DFT results

triclinic C4H8N10O6 (P-1) | r²SCAN+SOC | spin splitting of the valence band 0.00 meV | linear spin-splitting coefficient for holes 0.00 eV Å | energy separation of the spin-split conduction bands 0.00 meV | conduction-band spin-splitting coefficient α 0.00 eV Å
monoclinic CH4N5Cl (Cc) | r²SCAN+SOC | spin splitting of the valence band 0.00 meV | energy separation of the spin-split conduction bands 1 meV
layered perovskite NaYTiO4 (Pbcm) | r²SCAN+SOC | spin splitting of the valence band 0.00 meV | linear spin-splitting coefficient for holes 0.00 eV Å | energy separation of the spin-split conduction bands 0.00 meV | conduction-band spin-splitting coefficient α 0.00 eV Å
triclinic C24H12B2N4O4 (P-1) | r²SCAN+SOC | spin splitting of the valence band 0.00 meV | linear spin-splitting coefficient for holes 0.00 eV Å | energy separation of the spin-split conduction bands 0.00 meV | conduction-band spin-splitting coefficient α 0.00 eV Å
monoclinic GaAtCl (C2/m) | r²SCAN+SOC | spin splitting of the valence band 0.00 meV | linear spin-splitting coefficient for holes 0.00 eV Å | energy separation of the spin-split conduction bands 0.00 meV | conduction-band spin-splitting coefficient α 0.00 eV Å
CsAlP2SeS6 (C2) | r²SCAN+SOC | spin splitting of the valence band 33 meV | energy separation of the spin-split conduction bands 7 meV
trigonal HgInSBr (P3m1) | r²SCAN+SOC | spin splitting of the valence band 0.00 meV | linear spin-splitting coefficient for holes 0.05 eV Å | energy separation of the spin-split conduction bands 0.00 meV | conduction-band spin-splitting coefficient α 0.06 eV Å
monoclinic C15H13NO (Cc) | r²SCAN+SOC | spin splitting of the valence band 0.00 meV | energy separation of the spin-split conduction bands 0.00 meV
monoclinic BSeF (C2/m) | r²SCAN+SOC | spin splitting of the valence band 0.00 meV | linear spin-splitting coefficient for holes 0.00 eV Å | energy separation of the spin-split conduction bands 0.00 meV | conduction-band spin-splitting coefficient α 0.00 eV Å
monoclinic YBiTe3 (P2_1/m) | r²SCAN+SOC | spin splitting of the valence band 0.00 meV | linear spin-splitting coefficient for holes 0.00 eV Å | energy separation of the spin-split conduction bands 0.00 meV | conduction-band spin-splitting coefficient α 0.00 eV Å
hexagonal LuHS (P-6m2) | r²SCAN+SOC | spin splitting of the valence band 0.00 meV | energy separation of the spin-split conduction bands 0.00 meV
Ga4GeS7 (Pc) | r²SCAN+SOC | spin splitting of the valence band 3 meV | energy separation of the spin-split conduction bands 0.00 meV
C15H17N3OS (P-1) | r²SCAN+SOC | spin splitting of the valence band 0.00 meV | linear spin-splitting coefficient for holes 0.00 eV Å | energy separation of the spin-split conduction bands 0.00 meV | conduction-band spin-splitting coefficient α 0.00 eV Å
cubic Y3ScO6 (Ia-3) | r²SCAN+SOC | spin splitting of the valence band 0.00 meV | linear spin-splitting coefficient for holes 0.00 eV Å | energy separation of the spin-split conduction bands 0.00 meV | conduction-band spin-splitting coefficient α 0.00 eV Å
monoclinic KAcZnS3 (P2_1/m) | r²SCAN+SOC | spin splitting of the valence band 0.00 meV | linear spin-splitting coefficient for holes 0.00 eV Å | energy separation of the spin-split conduction bands 0.00 meV | conduction-band spin-splitting coefficient α 0.00 eV Å
CeBr4 (P2/c) | r²SCAN+SOC | spin splitting of the valence band 0.00 meV | linear spin-splitting coefficient for holes 0.00 eV Å | energy separation of the spin-split conduction bands 0.00 meV | conduction-band spin-splitting coefficient α 0.00 eV Å